Q: What does HSE06 give for the (N<sub>B</sub>–v<sub>B</sub>) defect complex in h-BN (space group P6<sub>3</sub>/mmc, #194) (at the measured lattice, charge +1, spin 1, about C2v symmetry, nucleus: B with 3 N at 1.42 to 1.44 Å, 2.5 Å from the atom with the most spin, mean of 2 alike) (remark: in a test radical the isotropic part was over 25% off the all-electron value)?
A: The isotropic ¹¹B hyperfine coupling a is -1.37 MHz and the axial ¹¹B hyperfine coupling b (A∥ = a + 2b) is -0.57 MHz.

Q: What does rev-vdW-DF2 give for the band of the skeletal bend at Mo bonded to Cl and five O (mixed with the antisymmetric Zr-O stretch of O bonded to Mo and two Zr; one mode per cell) at the reacting site after the step O-H* + MoO2Cl2 → O-MoO2Cl* + HCl on hydroxylated monoclinic ZrO2(001), with 7.5 bridging OH per nm² (1.1 nm² cell) (remark: such values missed their lab check in r2SCAN+rVV10; the product may have lower forms; less sure, as it couples to atoms that were held)?
A: The harmonic wavenumber is 593 cm-1.

Q: What does rev-vdW-DF2 give for monolayer PtSe2 on a polar monolayer of α-In2Se3-type Ga2S3 (1×1 on 1×1 cells, the polar layer strained to fit, as the polar layer's dipole switches from away from PtSe2 to toward it) (remark: not checked against measurements; sensitive to the choice of valence shells)?
A: The change in energy is 2.43 meV/Å².

Task: estimate the PBE0-D3(BJ)/SMD//B3LYP-D4 with no outer waters result for [Hf(C<sub>5</sub>H<sub>7</sub>O<sub>2</sub>)(OH)(H<sub>2</sub>O)<sub>4</sub>]^2+ + C<sub>5</sub>H<sub>8</sub>O<sub>2</sub> <=> [Hf(C<sub>5</sub>H<sub>7</sub>O<sub>2</sub>)<sub>2</sub>(H<sub>2</sub>O)<sub>4</sub>]^2+ + H<sub>2</sub>O (aqueous) (ligand, in any protonation state: acetylacetonate) (remark: not checked against measurements, and ωB97M-V/SMD's mean absolute error on binding constants is 9.3 log units).
Answer: log10 of the equilibrium constant at 25 °C 6.2

Q: What does HISS give for the point defect Sr<sub>Ga</sub> in beta-Ga<sub>2</sub>O<sub>3</sub> (on the Ga site with 6 O neighbours at a mean 2.00 Å, net spin 2 μB at charge +1 and 1 μB at charge 0, in a metastable form at charge 0) (remark: the same atoms are lower as another defect; from an extrapolated curve; such barriers missed their lab check, and real ones can be far lower)?
A: The classical capture barrier from the configuration-coordinate curves (electron capture at charge +1) is 1.13 eV.

Q: What does rev-vdW-DF2 give for Ru(CO) adsorbed on Ru(10-15) precovered with 11.8 O per nm² (1.35 nm² cell) (remark: this method missed its lab check on clean surfaces; the layer rearranges into a higher form than its reference, and a lower one may exist; the search may have missed a lower arrangement of the layer)?
A: The formation energy (against Ru(s), CH4(g), H2O(g) and H2(g)) is 1.51 eV and the change in adsorption energy from the clean surface (positive if weaker) is 0.44 eV.

Task: estimate the HSE06 result for vanadium at the silicon position neighboring a carbon self-interstitial in 4H-SiC (space group P6<sub>3</sub>mc, #186) (4H polytype, charge +1, spin 1, on the quasi-cubic site of Si, about C3v symmetry, nucleus: Si with 4 C at 1.85 to 1.90 Å, 3.21 Å from the atom with the most spin, mean of 6 alike) (remark: the ground state is unsure; the isotropic part lacks core polarization).
Answer: principal ²⁹Si hyperfine value (smallest in size) -7.22 MHz, principal ²⁹Si hyperfine value (middle in size) -7.32 MHz and principal ²⁹Si hyperfine value (largest in size) -8.59 MHz

Q: What does optB86b-vdW on r²SCAN geometries give for Y migration by the vacancy mechanism in IrO2 (space group P42/mnm) (on Ir's site, paired with a vacancy of Ir, rich limits set by the pure elements or spontaneous vacancies, ignoring other compounds) (remark: the same calculation in r2SCAN missed its lab check; a structure wasn't relaxed in its final electronic state; diffusion in real samples may be far faster)?
A: The activation energy of diffusion with equilibrium vacancies (Ir-rich) is 7.21 eV and the activation energy of diffusion with equilibrium vacancies (O-rich) is 4.37 eV.

Task: estimate the r²SCAN+rVV10 result for polar orthorhombic (Pca21) HfO<sub>2</sub> with Sc on 12.5% of the cation sites and Mo on 6.25% of the cation sites (stress-free, one quasi-random Hf26Sc4Mo2O64 cell) (remark: not checked against measurements).
Answer: theoretical band gap (counting any defect levels) 1.99 eV

Task: estimate the DLPNO-CCSD(T)/CBS//B3LYP-D4 plus ωB97M-V/SMD solvation result for water-induced Si–O bond scission of SiH<sub>3</sub>-OH in aqueous medium (3 further explicit waters, in pure water, associative path) (remark: this method missed its lab check).
Answer: Gibbs energy barrier at 25 °C (largest rise from the reactants or any minimum reached first) 108.4 kJ/mol and log10 of the Eyring rate per bond in s⁻¹ (25 °C, in pure water) -6.2

Task: estimate the r²SCAN+rVV10 result for the ligand transfer F* + SiCl3(CH3) → Cl* + SiFCl2(CH3), which hands Cl to a top Li atom (originally bonded to 5 F) on (100)-oriented LiF surface (1.18 nm² cell) (remark: not checked against measurements).
Answer: adsorption energy before reaction (negative if bound) -0.40 eV, reaction energy (from the separated reactants to the adsorbed products, before desorption) 0.52 eV and reaction energy (from the separated reactants to the separated products, in the surface's lowest form found) -0.23 eV

Q: What does PBEsol on HSE06 geometries give for the (La<sub>Al</sub>–Si<sub>Al</sub>) defect complex in α-Al<sub>2</sub>O<sub>3</sub> (space group R-3c, #167) (charge 0, spin 1/2, about C1 symmetry, nucleus: Al with 6 O at 1.71 to 2.05 Å, 3.91 Å from the atom with the most spin) (remark: this charge is never the stable one)?
A: The quadrupole coupling eQVzz/h of ²⁷Al is -13.6 MHz and the net spin on the atom (in its Voronoi cell) is 0.011 electrons.

Task: estimate the r²SCAN+rVV10 result for K-doped monoclinic ZrO<sub>2</sub> (P21/c) with K on 6.25% of cation sites and charge-compensating vacancies on 4.69% of O sites (stress-free, one quasi-random Zr30K2O61 cell).
Answer: mean bond length of O 2.134 Å

Task: estimate the B3LYP-D4/C-PCM result for the aqueous cleavage of the B-O bond of B(OH)2-OSi(OH)3 (a cluster model of borosilicate glass) by H3PO4 (no further explicit waters, etchant at 1 mol/L, associative path) (remark: this method missed its lab check).
Answer: Gibbs energy rise at 25 °C (between the two points that set ωB97M-V's barrier) 52.9 kJ/mol

Task: estimate the PBEsol on HSE06 geometries result for the (Al<sub>Hf</sub>–W<sub>Hf</sub>) defect complex in ordered Hf<sub>0.5</sub>Zr<sub>0.5</sub>O<sub>2</sub> (space group Pc, #7) (polar orthorhombic phase, Hf and Zr in alternate (001) planes, charge -2, spin 3/2, about C1 symmetry, nucleus: Al with 6 O at 1.87 to 2.12 Å, part of the defect, 3.71 Å from the atom with the most spin).
Answer: quadrupole coupling eQVzz/h of ²⁷Al -7.01 MHz and net spin on the atom (in its Voronoi cell) 0.003 electrons

Task: estimate the r²SCAN+rVV10//rev-vdW-DF2 result for the reaction CH3O* → HCHO* + H* on Al/Cu-terminated θ-CuAl2(101) (remark: not checked against measurements).
Answer: reaction energy (each species adsorbed separately) 0.50 eV

Task: estimate the r²SCAN result for an In atom (bonded to 6 O; 3.48 Å from the defect) at interstitial H (charge -1; as H on metal; nearest metals Zn at 1.7 Å, Zn at 1.8 Å, Zn at 2.9 Å, Zn at 2.9 Å and In at 3.1 Å) in amorphous In-Ga-Zn oxide (In:Ga:Zn = 5:1:6) (remark: such values missed their lab check, which had only other elements; a learned potential made the glass; usually not the lowest form at this charge).
Answer: quadrupole coupling C_Q of ¹¹⁵In 138 MHz and field-gradient asymmetry η 0.84

Q: What does r²SCAN+rVV10 give for a neutral Al atom on C's site in clean diamond(001)-2×1 (1.01 nm² cell) (remark: a structure isn't fully relaxed; includes a rearrangement of the surface; the dopant has lost some of that site's bonds)?
A: The Bader charge of the Al atom (in the second atomic layer) is 2.34 e.

Q: What does binary-encounter-Bethe (BEB) theory on G0W0 levels//ωB97X-D3(BJ) give for gaseous Ru(CO)(PH3) (name: carbonyl(phosphine)ruthenium) (remark: not checked against measurements; a ground state's spin is unsure)?
A: The peak total electron-impact ionization cross section is 16.5 Å² and the electron energy at the peak of the ionization cross section is 68 eV.

Q: What does PBEsol give for beryllium diffusing interstitially in cubic BAs (path: the lowest for long-range travel, charge +2) (remark: not checked against measurements)?
A: The migration barrier is 1.26 eV, the migration volume (positive if pressure raises the barrier) is 2.4 Å³, the slope of the migration barrier with tensile biaxial strain in the (001) plane is -32 meV/%, the slope of the migration barrier with tensile strain under uniaxial stress along [110] (minimum over orientations) is -25 meV/% and the slope of the migration barrier with tensile strain under uniaxial stress along [110] (maximum over orientations) is -6 meV/%.

Q: What does rev-vdW-DF2 give for the reaction SiH<sub>4</sub>* → SiH<sub>3</sub>* + H* on Ru/Si-terminated CsCl-type RuSi(110) with 6.2 CO per nm² preadsorbed (0.97 nm² cell) (remark: this method missed its lab check on clean surfaces' barriers; it may split as it lands)?
A: The activation barrier from the adsorbed reactant is 0.65 eV.

Q: What does optB86b-vdW on r²SCAN geometries give for the point defect In<sub>N</sub> in TaN (space group P-6m2, #187) (rich limits set by the pure elements or spontaneous vacancies, ignoring other compounds) (remark: not checked against measurements; may not be converged with the cell's size)?
A: The solution energy (Ta-rich, In from bulk In) is 10.72 eV and the solution energy (N-rich, In from bulk In) is 13.38 eV.

Q: What does r²SCAN give for an O atom (bonded to 2 Ga and 1 Zn; 3.68 Å from the defect) at interstitial H (charge -1; as a hydroxyl; nearest metals Ga at 2.5 Å, Zn at 2.6 Å, Zn at 2.8 Å, Zn at 2.8 Å and Ga at 3.1 Å) in amorphous gallium zinc oxide with an atomic Ga:Zn ratio of 1:1 (remark: such values missed their lab check; a learned potential made the glass; metals trap two of the electrons; includes a lasting rearrangement of the glass)?
A: The quadrupole coupling C_Q of ¹⁷O is 5.03 MHz and the field-gradient asymmetry η is 0.83.

Q: What does rev-vdW-DF2 give for cyclo[CCHCHCHCHCH] adsorbed on Si/Ti-terminated C54-TiSi2(131) (axes a < b < c)?
A: The shortest bond from adsorbate C to surface Si is 1.90 Å, the shortest bond from adsorbate C to surface Ti is 2.28 Å and the longest C-C bond length within the adsorbate is 1.44 Å.